When La2TiS5 (Pnma) is calculated with r2SCAN shifted to the HSE06 gap, the refractive index in the long-wavelength limit is 2.98, the high-frequency dielectric constant ε∞ is 8.90, the refractive index at 589 nm is 3.50, the birefringence Δn at long wavelengths is 0.208, the birefringence (λ = 589 nm) is 0.289 and the photon energy at which the direct absorption coefficient reaches 1 μm⁻¹ is 1.77 eV.
We ran r2SCAN+rVV10 on Rb2CuHgCl5 (Cmc2_1, #36) and found that its EFG Vzz (Cu) is 5.26 ×10²¹ V/m², its EFG asymmetry parameter η at the Cu site is 0.45, its unsigned quadrupole coupling constant (QCC) of Cu is 28.0 MHz and its Cu NQR frequency ν_NQR (highest line) is 14.4 MHz.
We ran r²SCAN on FeNi3 (C2/m, #12) and found that its average Bader volume per Fe atom is 10.4 Å3 and its average Bader volume per Ni atom is 11.0 Å3.
We ran r²SCAN on Sr2ZnGe2 (C2/m, #12) and found that its E_form is -0.60 eV/atom.